Q: What does DFT (r2SCAN) give for a Ga atom (neighbours O at 1.82, 1.91 and 1.92 Å; nearest metal Ga at 2.84 Å; 2.06 Å from the defect) with the most spin in its sphere at interstitial H (charge 0; as a hydroxyl; nearest metals Ga at 2.1 Å, Ga at 2.4 Å, Ga at 2.6 Å, Ga at 2.9 Å and Ga at 3.4 Å) in amorphous Ga2O3 (remark: not checked against measurements; a learned potential made the glass; this method's Ga and In couplings were 30 to 70% too small in two measured radicals; the isotropic part lacks core polarization; this form is never the stable one in HSE06)?
A: The A<sub>iso</sub>(⁶⁹Ga) is 2812 MHz, the smallest-magnitude ⁶⁹Ga A-tensor principal value is 2726 MHz, the principal value of A(⁶⁹Ga) with the second-largest magnitude is 2734 MHz and the principal ⁶⁹Ga HFCC (largest in magnitude) is 2975 MHz.